DFT results

Sc2AlRu3 (P-3m1) by revPBE (remark: doubtful: it includes the strain energy of another functional's geometry) => energy of mixing from ScRu and AlRu in the Pm-3m structure 12.43 meV/atom
ordered PtGe<sub>0.375</sub>Si<sub>0.625</sub> (No. 8) by SCAN => density of states within about 0.4 eV of the Fermi level 0.244 states/eV per atom
ordered InP<sub>0.25</sub>As<sub>0.75</sub> (No. 121) by PBE => calculated gap between filled and empty levels 0.000 eV
RuPdSi4 (R-3m), Ge substituting for Si (10-fold site), 1 in 16 by r2SCAN => density of states within about 0.4 eV of the Fermi level 0.346 states/eV per atom
corundum-type In<sub>2</sub>O<sub>3</sub>, (0001)-oriented surface, 4.9-Å-thick slab by HSE06@PBE => calculated band gap 2.54 eV [experiment: bulk In2O3 (corundum (α), R-3c): optical gap 3.7 eV]
ScTaGe<sub>4</sub> (No. 22) by RPBE => density of states within about 0.2 eV of the Fermi level 0.345 states/eV per atom
AlGaPSb (Pm) by PET-OMat-S (machine-learned potential) => elastic Debye temperature 316.9 K
SrIr<sub>2</sub> (No. 141), with -1% equibiaxial strain applied parallel to (001) by PBEsol => lattice constant a 5.354 Å, lattice constant c 7.740 Å
Cd<sub>3</sub>HgZnSe<sub>5</sub> (No. 1), Bi dopant on a Se site (site 4 of 6), 1/20 substitution by HSE06+D3(BJ) (remark: doubtful: the run may have ended in a false, metastable or unconverged electronic or spin state) => calculated widest gap near the Fermi level 0.409 eV, calculated gap between filled and empty levels 0.000 eV, net spin moment of the cell 0.000 μB, largest spin moment on one atom 0.000 μB
Ti<sub>2</sub>CuAl<sub>3</sub> (No. 8), (010)-oriented surface, 5.8-Å-thick slab by PBE => mean distance to the nearest neighbour 2.604 Å, distance between the film's outermost nuclei 4.223 Å, shortest distance between two atoms 2.525 Å
MoSeTe (No. 186) by LDA => hole mass (harmonic mean over directions) 1.100 m_e
Ca3AsPO8 (R3m) by PBEsol => volume 12.0 Å³ per atom
InP (No. 44), Se dopant on a P site, -1.2% biaxial strain in the (110) plane, 1/16 doping by PBE (remark: doubtful) => substitution energy 0.28 eV
Cu<sub>2</sub>ZnGeTe<sub>4</sub> (No. 121), neutral Te antisite on the Cu site, (001) biaxial strain ε = -0.5% (indexed on the ordered crystal's axes), 32 atoms per cell by PBEsol => mean outward shift of the defect site's first shell of neighbours 0.284 Å, largest shift of a host atom 1.585 Å
CaPd<sub>5</sub> (No. 191), Sr dopant on a Ca site, 1/6 substitution by r2SCAN+SOC => density of states within about 0.4 eV of the Fermi level 0.769 states/eV per atom
Si<sub>4</sub>GeC<sub>3</sub> (No. 215) by PBEsol (remark: doubtful) => density of states within about 0.4 eV of the Fermi level 0.099 states/eV per atom
Ge<sub>2</sub>Bi<sub>2</sub>InGaSe<sub>8</sub>, free-standing 2D crystal by optB88-vdW (remark: doubtful: it includes the strain energy of another functional's geometry) => formation energy -0.33 eV per atom
GaAl2P2Sb (P3m1), neutral Sb-on-Ga antisite, 24-atom cell, from the pure elements by MACE-MPA-0 (machine-learned potential) => formation energy 1.67 eV
L11 NiCu (No. 166) by PBE (remark: doubtful) => density of states within about 0.2 eV of the Fermi level 0.876 states/eV per atom, spin polarisation near the Fermi level -23.53 %
Cd<sub>3</sub>SeTe<sub>2</sub> (No. 119), (100)-oriented surface, 4.5-Å-thick slab by HSE06@PBE => electron affinity 3.31 eV
PbNiI<sub>4</sub> (No. 12) by LDA (remark: doubtful: the gap is so narrow that the bands may be inverted) => mean electron effective mass 1.07 electron masses
SrBiTe<sub>2</sub>F, neutral Te antisite on the Bi site in a sheet, 20-atom host supercell by PBEsol (remark: doubtful: the k-mesh, or the interpolation on it, may be too coarse) => work function 4.45 eV
D022 VAl<sub>3</sub>, (100)-oriented surface, 9.4-Å-thick slab by PBEsol => work function 4.48 eV
InAl<sub>3</sub>AsSb<sub>3</sub> (No. 160) by LDA => shear modulus (Hill average) 29.75 GPa, Young's modulus (Hill average) 75.86 GPa, elastic constant C11 99.07 GPa, elastic constant C12 37.06 GPa, elastic constant C13 30.47 GPa